Within PBEsol, the (100) surface of CaPdNiP2 (I-4m2) (6.0 Å film) is found to have a near-Fermi-level density of states (DOS, window half-width ≈ 0.2 eV) of 0.434 states/eV per atom.
A (110) film of SrCaAuAg (about 8 Å thick, with Zn for the outermost Ag) was studied in MS-PBEl, where its near-Fermi-level density of states (DOS, window half-width ≈ 0.2 eV) equals 0.833 states/eV per atom.
Within HSE06, the (110) face of Nb3Cr (No. 225) (9.0 Å thick film) is found to have a near-Fermi-level density of states (DOS, window half-width ≈ 0.2 eV) of 0.883 states/eV per atom.
Within LDA, the (0001) face of PdAu8Zn6 (No. 148) (10.6 Å thick film) (remark: doubtful) is found to have a near-Fermi-level density of states (DOS, window half-width ≈ 0.2 eV) of 0.268 states/eV per atom.
Within HSE06, the (110) face of Rh4PtGa5 (No. 123) (6.2 Å thick film) is found to have a near-Fermi-level density of states (DOS, window half-width ≈ 0.2 eV) of 0.361 states/eV per atom.
Within PBEsol, the (001) face of PtPd8 (No. 139) (3.9 Å thick film) is found to have a near-Fermi-level density of states (DOS, window half-width ≈ 0.2 eV) of 2.019 states/eV per atom.
The (100) face of NbMn4P2 (No. 136) (10.0 Å thick film) was studied in PBEsol (remark: doubtful), where its near-Fermi-level density of states (DOS, window half-width ≈ 0.2 eV) equals 0.881 states/eV per atom, its spin polarisation in the vicinity of the Fermi level equals -6.42 % and its maximum site-projected spin moment equals 3.132 μB.
Within HSE06, the (110) face of Mg4Ag5Sn (No. 123) (4.8 Å thick film) is found to have a near-Fermi-level density of states (DOS, window half-width ≈ 0.2 eV) of 0.319 states/eV per atom.
The (110) face of TaMoNiAl (No. 216) (10.8 Å thick film) was studied in LDA, where its near-Fermi-level density of states (DOS, window half-width ≈ 0.2 eV) equals 0.832 states/eV per atom.
The (001) surface of Sc2NO (C2/c) (6.7 Å film) was studied in HSE06, where its near-Fermi-level density of states (DOS, window half-width ≈ 0.2 eV) equals 0.267 states/eV per atom.
The (0001) face of Ir3Cu2 (No. 166) (10.7 Å thick film) was studied in PBEsol, where its near-Fermi-level density of states (DOS, window half-width ≈ 0.2 eV) equals 1.560 states/eV per atom.
Within LDA, the (100) face of Ag2ZnIn (No. 139) (8.3 Å thick film) is found to have a near-Fermi-level density of states (DOS, window half-width ≈ 0.2 eV) of 0.368 states/eV per atom.